1. tetragonal CaMgO2 (P4/nmm, no. 129): r²SCAN softest optical mode frequency at q = 0 (negative if unstable) -112.5 cm⁻¹, mean high-frequency relative permittivity 3.352, orientationally averaged refractive index in the long-wavelength limit 1.831, birefringence (ne − no) 0.076
2. orthorhombic MgPd5 (Cmmm, no. 65), P = 3 GPa: r²SCAN softest optical mode frequency at q = 0 (negative if unstable) 120.5 cm⁻¹